Calculated properties

- Ba5CaSr3Mg3 [Cmm2]: PET-MAD-S 1.6 (machine-learned potential) S-wave velocity of the polycrystalline material 1.616 km/s, Debye temperature derived from elastic moduli 144.8 K
- N1 O1 Sr1 Y1 [P4/mmm]: HSE06 hybrid DFT volumetric mass density 5.433 g cm⁻³, average nearest-neighbor distance 2.479 Å, cell parameter a 3.505 Å, lattice parameter c 5.137 Å, average Sr-site bond length (6 nearest neighbors) 2.509 Å
- Al3 As3 Ga1 Sb1 [Cm]: HSE06 hybrid DFT theoretical energy gap 1.5 eV
- BaMgAu2Zn [I-4m2]: optB86b-vdW density of states within about 0.2 eV of the Fermi energy 0.422 states/eV per atom